The reaction O-H* + HfCl4 → O-HfCl3* + HCl at a full inhibitor layer of octylphosphonic acid (bound by OctPO3H2 + OH* → PC8H17O3* + H* + H2O; 5.0 per nm²) on amorphous HfO₂ with 6.7 OH/nm² (simulation cell cross-section 1.19 nm²) was studied in HSE06-D3(BJ)//r²SCAN+rVV10 (remark: not checked against measurements; a surface atom is drawn up, over an unknown barrier; from a constrained structure, not a true saddle; one patch of a glass that a learned potential made; the reference layer relaxed to a lower form), where its ΔETS (vs. separated reactants) equals 5.05 eV, its Ea from the adsorbed state equals 5.48 eV and its change in transition-state energy on inhibition, inhibited minus uninhibited, most favourable site on each surface equals 6.82 eV.